{"compound": "Co", "space_group": "Fm-3m", "system": "(111) surface, 6.0 Å film", "method": "GGA-PBEsol", "mean distance to the nearest neighbour [Å]": 2.422, "distance between the film's outermost nuclei [Å]": 3.934, "shortest distance between two atoms [Å]": 2.422}
{"compound": "Ge15C", "space_group": "P1", "method": "r²SCAN", "lattice constant a [Å]": 3.924, "lattice constant b [Å]": 8.758, "lattice constant c [Å]": 10.37}
{"compound": "strontium calcium zinc arsenide SrCaZnAs2", "space_group": "Cmc2_1", "method": "vdW-DF3-opt2", "calculated smallest direct gap [eV]": 0.631}
{"compound": "Hf4BC3", "space_group": "Pm-3m", "system": "neutral native hafnium interstitial, pure-element reservoirs, 32-atom supercell", "method": "MACE-MPA-0 (machine-learned potential)", "defect formation energy [eV]": 7.90}
{"compound": "CsTiSe2", "space_group": "C2/c", "method": "r²SCAN+rVV10", "net moment [μB/atom]": 0.25}
{"compound": "Ta-W-Au compound TaWAu", "system": "thin (100)-oriented layer, ~8 Å thick, outermost Au replaced by Cu", "method": "r²SCAN", "density of states within about 0.2 eV of the Fermi level [states/eV per atom]": 0.672}
{"compound": "Fe6SiGe2", "space_group": "P-62m", "system": "(10-10) surface plane, 22.3 Å thick", "method": "GGA-PBEsol", "density of states within about 0.2 eV of the Fermi level [states/eV per atom]": 0.714, "spin polarisation near the Fermi level [%]": -55.64, "largest spin moment on one atom [μB]": 2.500}
{"compound": "ZrTiS2Se2", "space_group": "P2/m", "system": "sheet, 2 layers", "method": "DFT-LDA", "calculated band gap [eV]": 0.00}
{"compound": "Cd5S2Se3", "space_group": "I-4m2", "system": "(100) surface plane, 8.5 Å thick", "method": "r²SCAN+D3(BJ)", "surface energy [J/m2]": 0.51}
{"compound": "V-Cr compound V5Cr4", "space_group": "I4/mmm", "system": "(110) surface plane, 12.3 Å thick", "method": "MGGAC", "density of states within about 0.2 eV of the Fermi level [states/eV per atom]": 0.984}
{"compound": "AgCu2VSe4", "space_group": "P-42m", "system": "neutral Ag-on-V antisite, 32-atom cell", "method": "RS-DDH", "calculated widest gap near the Fermi level [eV]": 0.783, "calculated gap between filled and empty levels [eV]": 0.000, "net spin moment of the cell [μB]": 4, "largest spin moment on one atom [μB]": 0.386}
{"compound": "cesium lithium bismuth bromide CsLi2BiBr6", "space_group": "R-3", "system": "palladium at the lithium position, 1/6 substitution", "method": "SOGGA", "net spin moment of the cell [μB]": 1, "largest spin moment on one atom [μB]": 0.612}
{"compound": "MnIr3", "space_group": "P-6m2", "system": "(11-20) surface, 4.0 Å film", "method": "MACE-MPA-0 (machine-learned potential)", "surface energy [J/m2]": 2.55}
{"compound": "vanadium chromium aluminum boride VCr2AlB4", "space_group": "Pmmm", "method": "TM", "density of states within about 0.4 eV of the Fermi level [states/eV per atom]": 0.385}
{"compound": "Cu2SiSeTe2", "space_group": "Cmc2_1", "system": "(100) surface plane, 12.2 Å thick", "method": "r²SCAN", "surface energy [J/m2]": 0.21}
{"compound": "CaMgAu2", "system": "(10-10) film, about 9 Å thick (on the ordered crystal's own axes), with Zn for the outermost Au", "method": "HSEsol", "density of states within about 0.2 eV of the Fermi level [states/eV per atom]": 0.490}
{"compound": "InAsS3", "system": "neutral arsenic-on-sulfur antisite (next to 2 As and 1 In) in a sheet, pure-element reservoirs, 20-atom supercell", "method": "PBEsol+D3(BJ)", "remark": "doubtful: it includes the strain energy of another functional's geometry", "defect formation energy [eV]": 1.55}
{"compound": "germanium disulfide", "space_group": "Fdd2", "system": "carbon at the sulfur position (site 1 of 3), 1/24 substitution", "method": "r²SCAN", "net spin moment of the cell [μB]": 2, "largest spin moment on one atom [μB]": 1.118}
{"compound": "V-Mo compound V2Mo", "space_group": "I4/mmm", "system": "(110) surface plane, 10.6 Å thick", "method": "SevenNet-0 (machine-learned potential)", "surface energy [J/m2]": 2.97}
{"compound": "strontium aluminum telluride SrAl2Te4", "space_group": "I422", "system": "neutral tellurium vacancy defect, pure-element reservoirs, 28-atom supercell", "method": "HSE", "remark": "doubtful: it includes the strain energy of another functional's geometry", "defect formation energy [eV]": 2.71}
{"compound": "RhCo3", "space_group": "R-3m", "system": "Ni substituting for Co (site 4 of 4), 4.17% Ni", "method": "r²SCAN", "density of states within about 0.4 eV of the Fermi level [states/eV per atom]": 0.889, "spin polarisation near the Fermi level [%]": -59.97, "net spin moment of the cell [μB]": 49.74, "largest spin moment on one atom [μB]": 2.125}
{"compound": "Ag3ZnIn3", "space_group": "P63/mmc", "system": "(0001) surface, 4.5 Å film", "method": "HISS", "calculated band gap [eV]": 0.00}
{"compound": "indium telluride In2Te", "space_group": "C2/m", "system": "(110) surface plane, 8.2 Å thick", "method": "HSE", "remark": "doubtful: it includes the strain energy of another functional's geometry", "surface energy [J/m2]": 0.11}
{"compound": "Ba-Mg-Zn-Ga compound BaMgZn2Ga2", "space_group": "P-3m1", "method": "r²SCAN", "lattice constant a [Å]": 4.401, "lattice constant c [Å]": 7.909}